First-principles data

At the DFT-r2SCAN level, Zn2Ir4ZrMg (P4/mmm) shows a 400–700 nm absorption cross section per volume of a sphere in water in the small-particle limit of 13 μm²/μm³ and a 700–1350 nm absorption cross section per volume of a sphere in water in the small-particle limit of 7.1 μm²/μm³.